(2×1) Ge(100) with Cl on every dimer atom, one each, after 6.3 nm⁻² of the Cl is displaced by F (1.28 nm² cell) was studied in r2SCAN+rVV10, where its Q_Bader (mean) of added F bound to 1 Ge equals -0.69 e and its mean F-Ge bond length for added F bonded to 1 Ge equals 1.733 Å.
HF-loaded (5.7 per nm²) GaN(0001) with 75 % F coverage relative to top-layer Ga (1.05 nm² cell) was studied in r2SCAN+rVV10 (remark: a rebuilt layer, which a real surface needn't reach; the polar slab has an unscreened field), where its Q_Bader (mean) of added H bound to 1 N equals 0.48 e and its mean H-N bond length for added H bonded to 1 N equals 1.022 Å.